{"compound": "rutile-phase GeO2 (space group P42/mnm) with 4.17% of the Ge atoms replaced by Mo (1.5×10²¹ cm⁻³)", "system": "periodic charge-neutral doping, pristine r2SCAN lattice constants, SOC not included", "method": "r2SCAN", "remark": "not checked against measurements", "computed centroid of the lowest majority-spin Mo-d-derived gap state relative to E_VBM [eV]": 0.99, "computed bottom of the lowest majority-spin Mo d level in the gap (above the valence band edge) [eV]": 0.98, "computed upper edge of the lowest majority-spin Mo d gap state, relative to the VBM [eV]": 1.00, "filling of the lowest majority-spin Mo d level in the forbidden gap [%]": 100, "share on Mo of the lowest majority-spin Mo d level in the gap [%]": 79}